Computed values

Crystal	System	Theory	Mean length of the Si-Si bonds anchoring it to the surface, before the kick [angstrom]	Si-Br bond length within the group before the kick [angstrom]	Total Bader charge of the group before recoil [e]
initially bare Si(100), with buckled dimers (p(2×2)), then modified (added HBr: 0.8 per nm²)	recoil ejection of SiBr from the surface, kick along the outward normal to the group SiBr as a whole, which has 3 Si-Si bonds to the surface and whose Si lies 2.09 Å below the highest atom, 1.18 nm² cell at 0 K	r2SCAN	2.38	2.25	-0.18